DFT (LDA) gives a parallel-oriented WSe<sub>2</sub> bilayer during a lateral shift of its top layer from AbA BcB to AbA CaC stacking (under -2% biaxial strain, stacking listed bottom to top, anions in uppercase) (remark: not checked against measurements; the LDA lacks long-range dispersion) a layer-layer binding energy of 12.27 meV/Å^2.
r2SCAN+rVV10 gives a 5-layer stack of BN in Ab Bc Ab Bc Cb stacking (sites labeled bottom to top, uppercase for anions and lowercase for cations) (remark: not checked against measurements) an interlayer binding energy per interface of 21.48 meV/Å^2, a potential step ΔV (upper minus lower vacuum) of 120.1 mV and a vertical electric polarisation P_2D (upwards taken as positive) of 1.063 pC/m.
DFT (LDA) gives 4-layer MoS<sub>2</sub> with AbA BaB AbA BaB stacking (sites labeled bottom to top, uppercase for anions and lowercase for cations) (remark: not checked against measurements; the LDA lacks long-range dispersion) an interlayer binding energy per interface of 12.91 meV/Å^2.
DFT (LDA) predicts that an antiparallel bilayer of CdI2-type CaCl2 on InSe sliding from AbbA BaC to AbbA CbA stacking (sites lettered from the bottom, anions in capitals, strained to a common lattice) (remark: not checked against measurements; the LDA lacks long-range dispersion) has an interlayer binding energy (in AbbA BaC stacking) of 7.89 meV/Å².
rev-vdW-DF2 gives monolayer MoSe2 on a polar monolayer of α-In2Se3-type Ga2Se3 (2×2 on √3×√3 cells, rotated by 30°, the polar layer strained to fit, the polar layer's dipole towards MoSe2, which lies on its fourfold side) (remark: not checked against measurements) a layer-layer binding energy of 15.49 meV/Å^2, a van der Waals gap (distance between facing atomic planes) of 3.470 Å and a ΔV (vacuum above minus vacuum below) of 1.030 V.
r2SCAN+rVV10 gives a 4-layer stack of WS2 in AbA BcB CbC AcA stacking (sites lettered from the bottom, anions in capitals) (remark: not checked against measurements) an interlayer binding energy per interface of 22.34 meV/Å^2, a potential step ΔV (upper minus lower vacuum) of 0.0 mV and a vertical electric polarisation P_2D (upwards taken as positive) of 0.000 pC/m.
r2SCAN+rVV10 predicts that a parallel bilayer of HfS2 sliding from AbC AbC to AbC BcA stacking (sites lettered from the bottom, anions in capitals) (remark: not checked against measurements) has an interlayer binding energy (in AbC AbC stacking) of 17.23 meV/Å², a sliding barrier (out of AbC AbC stacking) of 24.23 meV per unit cell, a sliding barrier per area (out of AbC AbC stacking) of 2.126 meV/Å², a sliding barrier (out of AbC BcA stacking) of 4.39 meV per unit cell and a peak interlayer shear stress (out of AbC AbC stacking) of 425 MPa.
DFT (LDA) gives an antiparallel bilayer of PtSe2 on ZrS2 sliding from AbC AcB to AbC BaC stacking (sites lettered from the bottom, anions in capitals, strained to a common lattice) (remark: not checked against measurements; the LDA lacks long-range dispersion) an interlayer binding energy (in AbC AcB stacking) of 12.86 meV/Å².
r2SCAN+rVV10 gives a stack of α-In2Se3-type Ga2Se3 (fourfold side up), α-In2Se3-type Ga2Se3 (fourfold side down) and α-In2Se3-type Ga2Se3 (fourfold side down) (bottom to top) in AcBbA BcCaB CaAbC stacking (sites labeled bottom to top, uppercase for anions and lowercase for cations) (remark: not checked against measurements; rough, as the gap is nearly or fully closed) an interlayer binding energy per interface of 15.97 meV/Å^2, a potential step ΔV (upper minus lower vacuum) of -1163.6 mV and a vertical electric polarisation P_2D (upwards taken as positive) of -10.303 pC/m.
DFT (LDA) predicts that AbA-BcB-AbA-stacked 3-layer MoSe<sub>2</sub> (sites labeled bottom to top, uppercase for anions and lowercase for cations) (remark: not checked against measurements; the LDA lacks long-range dispersion) has an interlayer binding energy per interface of 12.98 meV/Å^2.
optB86b-vdW predicts that monolayer SnS<sub>2</sub> sliding on monolayer ZrS<sub>2</sub> from the antiparallel AbC AcB to the antiparallel AbC BaC configuration (bottom-up stacking notation, uppercase anions, strained into a commensurate 1×1 cell) (remark: not checked against measurements; sensitive to the choice of valence shells) has an interlayer binding energy (in AbC AcB stacking) of 20.92 meV/Å², a sliding barrier (out of AbC AcB stacking) of 21.52 meV per unit cell, a sliding barrier per area (out of AbC AcB stacking) of 1.853 meV/Å², a sliding barrier (out of AbC BaC stacking) of 7.92 meV per unit cell and a peak interlayer shear stress (out of AbC AcB stacking) of 393 MPa.
optB86b-vdW predicts that a two-quintuple-layer α-In<sub>2</sub>Se<sub>3</sub> slab (tetrahedral sides adjoining the van der Waals gap) during interlayer slip from AcBbA-BcCaB to AcBbA-CaAbC (sites labeled bottom to top, uppercase for anions and lowercase for cations) (remark: not checked against measurements; a layer's own planes slip at some shifts, so it may keep its form only by symmetry; sensitive to the choice of valence shells) has a layer-layer binding energy of 18.78 meV/Å^2 and a maximum shear stress along the interlayer sliding path of 317 MPa.
r2SCAN+rVV10 predicts that an antiparallel bilayer of WSi2N4 sliding from AbBcBbA BaAcAaB to AbBcBbA CbBaBbC stacking (sites labeled bottom to top, uppercase for anions and lowercase for cations) (remark: not checked against measurements) has an interlayer binding energy (in AbBcBbA BaAcAaB stacking) of 29.88 meV/Å², a sliding barrier (out of AbBcBbA BaAcAaB stacking) of 41.13 meV per unit cell, a sliding barrier per area (out of AbBcBbA BaAcAaB stacking) of 5.666 meV/Å², a sliding barrier (out of AbBcBbA CbBaBbC stacking) of 0.70 meV per unit cell and a peak interlayer shear stress (out of AbBcBbA BaAcAaB stacking) of 1192 MPa.
optB86b-vdW gives 2L-HfSe<sub>2</sub> (antiparallel, AbC AcB → AbC BaC sliding) (under -4% biaxial strain, stacking listed bottom to top, anions in uppercase) (remark: not checked against measurements; rough, as the gap is nearly or fully closed; sensitive to the choice of valence shells) a layer-layer binding energy of 23.26 meV/Å^2, a sliding energy barrier of 11.91 meV per unit cell, an interlayer sliding barrier per unit area of 1.073 meV/Å^2 and a maximum shear stress along the interlayer sliding path of 260 MPa.
optB86b-vdW predicts that 1L-SnSe<sub>2</sub> on polar 1L-In<sub>2</sub>S<sub>3</sub> (α-In<sub>2</sub>Se<sub>3</sub> type) (1×1 overlayer on a 1×1 polar substrate strained to fit, tetrahedral side up, substrate P↑ (toward SnSe<sub>2</sub>)) (remark: not checked against measurements) has a layer-layer binding energy of 19.65 meV/Å^2, a van der Waals gap (distance between facing atomic planes) of 2.980 Å and a ΔV (vacuum above minus vacuum below) of 1.425 V.
r2SCAN+rVV10 gives an antiparallel bilayer of GaSe sliding from AbbA BaaB to AbbA CbbC stacking (sites labeled bottom to top, uppercase for anions and lowercase for cations) (remark: not checked against measurements) an interlayer binding energy (in AbbA BaaB stacking) of 14.82 meV/Å², a sliding barrier (out of AbbA BaaB stacking) of 14.45 meV per unit cell, a sliding barrier per area (out of AbbA BaaB stacking) of 1.186 meV/Å² and a sliding barrier (out of AbbA CbbC stacking) of 12.42 meV per unit cell.
r2SCAN+rVV10 predicts that a 4-layer stack of InSe in AbbA BccB CbbC AccA stacking (sites labeled bottom to top, uppercase for anions and lowercase for cations) (remark: not checked against measurements) has an interlayer binding energy per interface of 14.87 meV/Å^2, a potential step ΔV (upper minus lower vacuum) of 0.0 mV and a vertical electric polarisation P_2D (upwards taken as positive) of 0.000 pC/m.
DFT (LDA) predicts that a stack of MoSe2, WSe2 and WSe2 (bottom to top) in AbA BcB CaC stacking (bottom-up stacking notation, uppercase anions, strained into a commensurate 1×1 cell) (remark: not checked against measurements; the LDA lacks long-range dispersion) has an interlayer binding energy per interface of 12.54 meV/Å^2.
optB86b-vdW predicts that 2L H-MoTe<sub>2</sub> (parallel, AbA BcB → AbA CaC sliding) (under -4% biaxial strain, stacking listed bottom to top, anions in uppercase) (remark: not checked against measurements; sensitive to the choice of valence shells) has a layer-layer binding energy of 25.31 meV/Å^2, a sliding energy barrier of 17.58 meV per unit cell, an interlayer sliding barrier per unit area of 1.779 meV/Å^2 and a maximum shear stress along the interlayer sliding path of 461 MPa.
r2SCAN+rVV10 predicts that a bilayer of H-WSTe (S-W-Te from the bottom) on MoSe2 sliding from AbA BcB to AbA CaC stacking (sites lettered from the bottom, anions in capitals, strained to a common lattice) (remark: not checked against measurements) has an interlayer binding energy (in AbA BcB stacking) of 21.97 meV/Å², a sliding barrier (out of AbA BcB stacking) of 18.77 meV per unit cell, a sliding barrier per area (out of AbA BcB stacking) of 1.959 meV/Å², an activation energy for sliding away from AbA CaC stacking of 13.70 meV per unit cell and a peak interlayer shear stress (out of AbA BcB stacking) of 497 MPa.
DFT (LDA) predicts that a bilayer of WSSe (S-W-Se from the bottom) on MoSSe (Se-Mo-S from the bottom) sliding from AbA BcB to AbA CaC stacking (bottom-up stacking notation, uppercase anions, strained into a commensurate 1×1 cell) (remark: not checked against measurements; the LDA lacks long-range dispersion) has an interlayer binding energy for AbA CaC stacking of 13.15 meV/Å^2.
DFT (LDA) predicts that a bilayer of WSSe (Se-W-S from the bottom) on MoSe2 sliding from AbA BaB to AbA CbC stacking (sites lettered from the bottom, anions in capitals, strained to a common lattice) (remark: not checked against measurements; the LDA lacks long-range dispersion) has an interlayer binding energy for AbA BaB stacking of 13.61 meV/Å^2.
optB86b-vdW gives 1L-ZrSe<sub>2</sub> on polar 1L-In<sub>2</sub>S<sub>3</sub> (α-In<sub>2</sub>Se<sub>3</sub> type) (1×1 overlayer on a 1×1 polar substrate strained to fit, tetrahedral side up, substrate P↑ (toward ZrSe<sub>2</sub>)) (remark: not checked against measurements) a layer-layer binding energy of 21.21 meV/Å^2 and a van der Waals gap (distance between facing atomic planes) of 2.970 Å.
DFT (LDA) gives an antiparallel bilayer of HfSe2 on GaSe sliding from AbbA BaC to AbbA CbA stacking (bottom-up stacking notation, uppercase anions, strained into a commensurate 1×1 cell) (remark: not checked against measurements; the LDA lacks long-range dispersion) an interlayer binding energy (in AbbA CbA stacking) of 11.69 meV/Å².
DFT (LDA) predicts that an antiparallel bilayer of SnS2 sliding from AbC AcB to AbC BaC stacking (at +2% biaxial strain, sites lettered from the bottom, anions in capitals) (remark: not checked against measurements; the LDA lacks long-range dispersion) has a layer-layer binding energy of 11.43 meV/Å^2.
optB86b-vdW predicts that an antiparallel bilayer of SnS2 on H-MoTe2 sliding from AbA BaC to AbA CbA stacking (sites lettered from the bottom, anions in capitals, strained to a common lattice) (remark: not checked against measurements; rough, as the gap is nearly or fully closed; sensitive to the choice of valence shells) has an interlayer binding energy for AbA BaC stacking of 23.38 meV/Å^2, an activation energy for sliding away from AbA BaC stacking of 25.08 meV per unit cell, a sliding barrier per area (initial stacking AbA BaC) of 2.250 meV/Å^2, a sliding barrier (out of AbA CbA stacking) of 18.12 meV per unit cell and a maximum interlayer shear stress τ<sub>max</sub> (from AbA BaC stacking) of 529 MPa.
optB86b-vdW gives an antiparallel bilayer of PtSe2 on GaSe sliding from AbbA BaC to AbbA CbA stacking (sites lettered from the bottom, anions in capitals, strained to a common lattice) (remark: not checked against measurements; sensitive to the choice of valence shells) an interlayer binding energy (in AbbA CbA stacking) of 20.58 meV/Å², a sliding barrier (out of AbbA CbA stacking) of 22.08 meV per unit cell, a sliding barrier per area (out of AbbA CbA stacking) of 1.821 meV/Å², a sliding barrier (out of AbbA BaC stacking) of 13.85 meV per unit cell and a peak interlayer shear stress (out of AbbA CbA stacking) of 429 MPa.
optB86b-vdW gives untwisted (0°) bilayer GaS under in-plane interlayer translation from AbbA BccB to AbbA CaaC (sites labeled bottom to top, uppercase for anions and lowercase for cations) (remark: not checked against measurements; sensitive to the choice of valence shells) a layer-layer binding energy of 19.13 meV/Å^2, a sliding energy barrier of 13.56 meV per unit cell, an interlayer sliding barrier per unit area of 1.213 meV/Å^2 and a maximum shear stress along the interlayer sliding path of 294 MPa.
optB86b-vdW gives monolayer MoS2 on a polar monolayer of CuGaP2Se6 (2×2 on 1×1 cells, the polar layer strained to fit, the polar layer's dipole away from MoS2, which lies on its side without the Cu) (remark: not checked against measurements) a layer-layer binding energy of 20.26 meV/Å^2, a van der Waals gap (distance between facing atomic planes) of 3.350 Å and a ΔV (vacuum above minus vacuum below) of -0.404 V.
DFT (LDA) predicts that a parallel bilayer of H-WTe2 on H-MoTe2 sliding from AbA BcB to AbA CaC stacking (bottom-up stacking notation, uppercase anions, strained into a commensurate 1×1 cell) (remark: not checked against measurements; the LDA lacks long-range dispersion) has an interlayer binding energy for AbA CaC stacking of 13.72 meV/Å^2.